Simulation summary

NbSSe [Pm], neutral H interstitial defect (H_i), cell size N_atoms = 36; GFN1-xTB (tight binding); density of states within about 0.4 eV of the Fermi level 0.891 states/eV per atom
delta-WN [P-6m2], neutral N vacancy, 36-atom cell; WC; density of states within about 0.4 eV of the Fermi level 0.472 states/eV per atom
nickel monosilicide [Pmmn], substitutional Al impurity at the Si site (Al_Si), 1 out of 16; LDA; density of states within about 0.4 eV of the Fermi level 0.258 states/eV per atom
TaMo [Cmmm]; LDA; density of states within about 0.4 eV of the Fermi level 0.723 states/eV per atom